{"formula": "Ir(CO)2 adsorbed on Ir(211)", "xc": "rev-vdW-DF2", "nearest-neighbor distance from adsorbate Ir to surface Ir [Å]": 2.66, "minimum adsorbate–surface C–Ir distance [Å]": 2.04, "length of the longest Ir-C bond within the adsorbed species [Å]": 2.04, "length of the longest C-O bond within the adsorbed species [Å]": 1.18}